Simulation summary

| Compound | Symmetry | Method | Result |
|---|---|---|---|
| trigonal Cs$_2$GdScS$_4$ | P-3m1, #164 | r²SCAN+rVV10 | average volume per atom 27.3 Å³ per atom |
| SrTi2Sb2O | P4/mmm | r2SCAN | Ti–O nearest-neighbor distance 2.04 Å; Ti–Sb nearest-neighbor distance 2.88 Å; Sr–Sb nearest-neighbor distance 3.49 Å |
| La2Pd3AlSi4 | P-4m2 | r2SCAN | bulk modulus K 121 GPa |
| hexagonal La$_3$Pt$_2$Ga$_3$ | P-62m, #189 | r2SCAN | La 5d partial density of states at the Fermi level per eV per La atom 0.69; La 4f partial density of states at the Fermi level per eV per La atom 0.12; Pt 5d partial density of states at the Fermi level per eV per Pt atom 0.19; Ga 4s partial density of states at the Fermi level per eV per Ga atom 0.046; Ga 4p partial density of states at the Fermi level per eV per Ga atom 0.68 |
| orthorhombic Mn$_3$FeGe$_2$ | Ibam, #72 | r2SCAN | C$_{11}$ 194 GPa; C$_{12}$ 53.8 GPa; C$_{13}$ 18.8 GPa; C$_{22}$ 201 GPa; C$_{23}$ 57.0 GPa; C$_{33}$ 193 GPa |
| Ba2YGaS5 | P-1 | r²SCAN+rVV10 shifted to the HSE06 gap | direct absorption onset at α = 1 μm⁻¹ 3.76 eV; calculated energy difference ΔE (absorption onset minus band gap) 0.79 eV; direct absorption onset at α = 10 μm⁻¹ 4.34 eV; direct-transition absorption coefficient α(589 nm) 0.00 per μm; ideal solar cell efficiency for a 0.5 μm thick absorber with direct absorption only 0.6 % |
| orthorhombic SrGa$_4$Al$_2$ | Immm, #71 | r2SCAN | average volume per atom 20.8 Å³ per atom |
| rhombohedral MnGeF$_6$ | R-3, #148 | r²SCAN+U | average spin moment m$_s$ per Mn site including the moments it induces 5 μB |
| YMnS3 | Pnma | HSE06 | calculated energy gap 0.00 eV |
| tetragonal AuZn$_4$ | I4/m, #87 | r2SCAN | spectral reflectance R(λ) at 450 nm 78 %; spectral reflectance R(λ) at 550 nm 80 %; spectral reflectance R(λ) at 633 nm 81 %; spectral reflectance R(λ) at 650 nm 81 % |
| Y8Sn3AsTe4 | R-3m | r²SCAN+rVV10 | spectral reflectance R(λ) at 450 nm 34 %; spectral reflectance R(λ) at 550 nm 37 %; spectral reflectance R(λ) at 633 nm 38 %; spectral reflectance R(λ) at 650 nm 38 % |
| triclinic C$_{17}$H$_{18}$N$_2$O$_2$ | P-1, #2 | r²SCAN+rVV10 shifted to the HSE06 gap | direct absorption onset at α = 1 μm⁻¹ 3.39 eV; calculated energy difference ΔE (absorption onset minus band gap) 0.00 eV; direct absorption onset at α = 10 μm⁻¹ 3.41 eV; direct-transition absorption coefficient α(589 nm) 0.00 per μm; ideal solar cell efficiency for a 0.5 μm thick absorber with direct absorption only 1.8 % |